First-principles data

α-cristobalite SiO2(101) surface with 4.9 single silanol groups/nm², reaction O-SiH3* + tBuOH → O-SiH2(OtBu)* + H2 (co-reactant's ligand exchange; following O-H* + SiH3(NiPr2) → O-SiH3* + HNiPr2; the grafted Si is bonded to one O of the surface), A_cell = 1.63 nm²
functional: transition-state theory on HSE06-D3(BJ)//r2SCAN+rVV10
remark: r2SCAN+rVV10 missed its lab check on barriers; a higher saddle may lie on the way
log10 of the rate constant of crossing the barrier in s⁻¹ (from the adsorbed state, 100 °C): -9.0
log10 of the rate constant of crossing the barrier in s⁻¹ (from the adsorbed state, 200 °C): -4.8
log10 of the rate constant of crossing the barrier in s⁻¹ (from the adsorbed state, 300 °C): -2.0
log10 of the rate constant of crossing the barrier in s⁻¹ (from the adsorbed state, 400 °C): -0.1